We ran PBEsol on ordered AlTa0.5Nb0.5O4 in Cm and found that its average volume per atom is 11.9 Å³ per atom.
When ordered LiTa0.5Nb0.5O3 in R3 is calculated with TPSS, the calculated band-gap energy is 3.61 eV.